Simulation summary

r2SCAN with HSE06 band edges predicts that Zr5Ge3 on CdSe(0001) (remark: this method failed its lab check) has an n-type barrier height of -0.05 eV and a p-type barrier height of 1.47 eV.

r2SCAN+rVV10 with HSE06 band edges predicts that the ZrTe(10-11)/TiO2(101) [I4_1/amd] interface (remark: this method failed a lab check: a barrier's change between two metals on one substrate) has an n-type barrier height of 0.02 eV and a p-type barrier height of 3.57 eV.